DFT results

- thortveitite-type cadmium pyrovanadate: PBEsol bulk modulus 94 GPa
- MgCd$_{2}$Zn$_{2}$S$_{5}$ (space group R3m): PBEsol hole mass (harmonic mean over directions) 0.479 m_e, shear modulus (Hill average) 21.73 GPa, Young's modulus (Hill average) 58.68 GPa, elastic constant C11 94.40 GPa, elastic constant C12 51.50 GPa